Calculated properties

La2Pd3CuGa4 (space group P-4m2); DFT-r2SCAN; interband ε2 (0.5 eV) 82; interband ε2 (0.75 eV) 48; interband ε2 (1 eV) 35; interband ε2 (1.25 eV) 26; interband ε2 (1.5 eV) 21; interband ε2 (2 eV) 13
V2WSi2 (space group P4/mbm); DFT-r2SCAN; interband ε2 (0.5 eV) 80; interband ε2 (0.75 eV) 40; interband ε2 (1 eV) 42; interband ε2 (1.25 eV) 33; interband ε2 (1.5 eV) 22; interband ε2 (2 eV) 19
Ca3Pt2Sb3 (space group Cmcm); DFT-r2SCAN; interband ε2 (3 eV) 11; interband ε2 (5 eV) 7.4
Cu3SrSi (space group P4/nmm, #129); DFT-r2SCAN; interband ε2 (0.5 eV) 12; interband ε2 (0.75 eV) 7.8; interband ε2 (1 eV) 15; interband ε2 (1.25 eV) 20; interband ε2 (1.5 eV) 22; interband ε2 (2 eV) 15
Al4CuLaGe2 (space group R-3m, #166); DFT-r2SCAN; interband ε2 (0.5 eV) 21; interband ε2 (0.75 eV) 16; interband ε2 (1 eV) 13; interband ε2 (1.25 eV) 17; interband ε2 (1.5 eV) 21; interband ε2 (2 eV) 22
AlAg3Sc4 (space group R-3m, #166); DFT-r2SCAN; interband ε2 (0.5 eV) 43; interband ε2 (0.75 eV) 15; interband ε2 (1 eV) 12; interband ε2 (1.25 eV) 12; interband ε2 (1.5 eV) 13; interband ε2 (2 eV) 12
SnHfNa2Se4 (space group P2/m, #10); r²SCAN+rVV10; interband ε2 (3 eV) 3.8; interband ε2 (5 eV) 9.0
Ga4MgLa5 (space group P4/mmm, #123); DFT-r2SCAN; interband ε2 (3 eV) 9.7; interband ε2 (5 eV) 6.4
GaRhNb (space group P-62m, #189); DFT-r2SCAN; interband ε2 (3 eV) 18; interband ε2 (5 eV) 14
YMg3Ag (space group P21/m); DFT-r2SCAN; interband ε2 (3 eV) 8.6; interband ε2 (5 eV) 2.5
Ag2Zn5 (space group C2/m); DFT-r2SCAN; interband ε2 (3 eV) 9.4; interband ε2 (5 eV) 2.4
MgNiIrSn (space group I-4m2); DFT-r2SCAN; interband ε2 (0.5 eV) 32; interband ε2 (0.75 eV) 39; interband ε2 (1 eV) 23; interband ε2 (1.25 eV) 18; interband ε2 (1.5 eV) 16; interband ε2 (2 eV) 15